DFT results

## Cd4Zn2S3Se3 in P3m1
MACE-MPA-0 (machine-learned potential) results
energy of formation: -0.7 eV per atom